First-principles data

LAK on r²SCAN geometries gives Zn$_2$SnO$_4$ (P$_{4122}$) with 6.25% of the O sites occupied by F (3.1×10²¹ cm⁻³) (neutral charge state, periodic dopant images, 3 Zn and 1 Sn nearest neighbours, cell held at the pristine r2SCAN lattice, site symmetry 1, SOC neglected) (remark: not checked against measurements; another form is close in energy, and other methods may prefer it) a doping-induced valence band edge shift (aligned at the host cores) of -0.036 eV, a valence-band-edge spectral weight after doping of 83 %, a proportion of the VBM wavefunction residing on F of 0.0 %, a CBM energy of the doped crystal relative to the pristine CBM, after alignment at the host cores of -0.250 eV, a spectral weight retained by the conduction band edge of 98 % and a F contribution to the conduction band minimum of 1.6 %.
LAK on r²SCAN geometries predicts that Sn-substituted GaN (P63mc, N-site dopant fraction 1.39%, dopant density 6.1×10²⁰ cm⁻³) (without spin-orbit coupling, periodic arrangement of neutral dopant atoms, undoped bulk r2SCAN cell dimensions) (remark: not checked against measurements) has a doping-induced valence band edge shift (aligned at the host cores) of -0.052 eV, a valence-band-edge spectral weight after doping of 82 %, a proportion of the VBM wavefunction residing on Sn of 0.5 %, a valence band edge spin splitting (minority minus majority) of 0.009 eV, a CBM energy of the doped crystal relative to the pristine CBM, after alignment at the host cores of 0.040 eV and a spectral weight retained by the conduction band edge of 95 %.
TASK on r²SCAN geometries gives rutile GeO$_2$ (P42/mnm) doped with W on 2.08% of the Ge sites (7.5×10²⁰ cm⁻³) (neutral-dopant supercell, cell held at the pristine r2SCAN lattice, point symmetry mmm at the site, spin-orbit coupling omitted) (remark: not checked against measurements; another form is close in energy, and other methods may prefer it) a doping-induced valence band edge shift (aligned at the host cores) of -0.011 eV, a valence-band-edge spectral weight after doping of 100 %, a proportion of the VBM wavefunction residing on W of 0.0 %, a valence band edge spin splitting (minority minus majority) of 0.002 eV, a CBM energy of the doped crystal relative to the pristine CBM, after alignment at the host cores of 0.089 eV and a spectral weight retained by the conduction band edge of 97 %.
TASK on r²SCAN geometries predicts that ZnO (P63mc) with Tl on 1.39% of the Zn sites (5.9×10²⁰ cm⁻³) (periodic array of neutral dopants, at the undoped r2SCAN lattice, no spin-orbit coupling) (remark: not checked against measurements; its carriers are neither clearly free nor bound) has a doping-induced valence band edge shift (aligned at the host cores) of 0.005 eV, a valence-band-edge spectral weight after doping of 98 %, a proportion of the VBM wavefunction residing on Tl of 0.1 % and a valence band edge spin splitting (minority minus majority) of 0.011 eV.
TASK on r²SCAN geometries gives the F-43m BAs host with germanium incorporated at 1.56% of the boron lattice positions (5.7×10²⁰ cm⁻³) (without spin-orbit coupling, periodic arrangement of neutral dopant atoms, undoped bulk r2SCAN cell dimensions) (remark: not checked against measurements) a doping-induced valence band edge shift (aligned at the host cores) of -0.019 eV, a valence-band-edge spectral weight after doping of 99 %, a proportion of the VBM wavefunction residing on Ge of 0.9 %, a CBM energy of the doped crystal relative to the pristine CBM, after alignment at the host cores of -0.072 eV, a spectral weight retained by the conduction band edge of 98 % and a Ge contribution to the conduction band minimum of 3.2 %.
LAK on r²SCAN geometries predicts that the F-43m InSb host with beryllium incorporated at 1.56% of the indium lattice positions (2.3×10²⁰ cm⁻³) (neutral dopants in a periodic supercell, lattice constants fixed at the undoped r2SCAN+rVV10 values, without SOC) (remark: not checked against measurements) has a doping-induced valence band edge shift (aligned at the host cores) of 0.018 eV, a valence-band-edge spectral weight after doping of 99 %, a proportion of the VBM wavefunction residing on Be of 0.2 %, a CBM energy of the doped crystal relative to the pristine CBM, after alignment at the host cores of 0.024 eV, a spectral weight retained by the conduction band edge of 100 % and a Be contribution to the conduction band minimum of 0.5 %.
TASK on r²SCAN geometries gives InGaZnO$_4$ (R3m) with [Si_Ga] = 4.9×10²⁰ cm⁻³ (4% of all Ga sites) (crystalline, Ga and Zn in distinct layers, ordered neutral dopants, lattice constants fixed at pristine r2SCAN values, SOC neglected) (remark: not checked against measurements) a doping-induced valence band edge shift (aligned at the host cores) of -0.024 eV, a valence-band-edge spectral weight after doping of 96 %, a proportion of the VBM wavefunction residing on Si of 0.0 %, a CBM energy of the doped crystal relative to the pristine CBM, after alignment at the host cores of -0.046 eV, a spectral weight retained by the conduction band edge of 100 % and a Si contribution to the conduction band minimum of 0.5 %.
HSE06 on r²SCAN geometries predicts that cubic SiC (3C, F-43m) with 3.12% of the silicon atoms replaced by vanadium (1.5×10²¹ cm⁻³) (ordered doping, neutral -42m-symmetry centers, lattice parameters constrained to undoped r2SCAN values, excluding spin-orbit coupling) (remark: not checked against measurements; another form is close in energy, and other methods may prefer it) has a doping-induced valence band edge shift (aligned at the host cores) of -0.116 eV, a valence-band-edge spectral weight after doping of 94 %, a proportion of the VBM wavefunction residing on V of 2.4 %, a valence band edge spin splitting (minority minus majority) of 0.010 eV, a CBM energy of the doped crystal relative to the pristine CBM, after alignment at the host cores of -0.011 eV and a spectral weight retained by the conduction band edge of 90 %.
TASK on r²SCAN geometries predicts that SiGe (space group F-43m) doped with Be to 1.5×10²¹ cm⁻³ (6.25% substitution of Si) (ordered alloy, periodically repeated neutral dopants, lattice constants fixed at the undoped r2SCAN values, no SOC) (remark: not checked against measurements) has a doping-induced valence band edge shift (aligned at the host cores) of 0.322 eV, a valence-band-edge spectral weight after doping of 94 %, a proportion of the VBM wavefunction residing on Be of 3.8 %, a CBM energy of the doped crystal relative to the pristine CBM, after alignment at the host cores of 0.191 eV, a spectral weight retained by the conduction band edge of 98 % and a Be contribution to the conduction band minimum of 0.9 %.
HSE06 on r²SCAN geometries predicts that GaAlAs2 (P-4m2) with Si on 12.5% of the Ga sites (1.4×10²¹ cm⁻³) (ordered alloy, periodic array of neutral dopants, at the undoped r2SCAN lattice, no spin-orbit coupling) (remark: not checked against measurements) has a doping-induced valence band edge shift (aligned at the host cores) of -0.089 eV, a valence-band-edge spectral weight after doping of 97 %, a proportion of the VBM wavefunction residing on Si of 0.7 %, a CBM energy of the doped crystal relative to the pristine CBM, after alignment at the host cores of -0.213 eV, a spectral weight retained by the conduction band edge of 95 % and a Si contribution to the conduction band minimum of 7.9 %.
TASK on r²SCAN geometries predicts that heavily sulfur-doped 3C-SiC (F-43m, doping concentration 1.5×10²¹ cm⁻³, 3.12% C-site substitution) (without spin-orbit coupling, periodic arrangement of neutral dopant atoms, undoped bulk r2SCAN cell dimensions) (remark: not checked against measurements) has a doping-induced valence band edge shift (aligned at the host cores) of -0.117 eV, a valence-band-edge spectral weight after doping of 99 %, a proportion of the VBM wavefunction residing on S of 1.7 %, a CBM energy of the doped crystal relative to the pristine CBM, after alignment at the host cores of -0.242 eV, a spectral weight retained by the conduction band edge of 99 % and a S contribution to the conduction band minimum of 3.2 %.
HSE06 on r²SCAN geometries gives AlAs (space group F-43m) doped with Ge to 1.4×10²¹ cm⁻³ (6.25% substitution of Al) (without spin-orbit coupling, periodic arrangement of neutral dopant atoms, undoped bulk r2SCAN cell dimensions) (remark: not checked against measurements) a doping-induced valence band edge shift (aligned at the host cores) of -0.033 eV, a valence-band-edge spectral weight after doping of 99 %, a proportion of the VBM wavefunction residing on Ge of 1.5 %, a valence band edge spin splitting (minority minus majority) of 0.028 eV, a CBM energy of the doped crystal relative to the pristine CBM, after alignment at the host cores of -0.043 eV and a spectral weight retained by the conduction band edge of 99 %.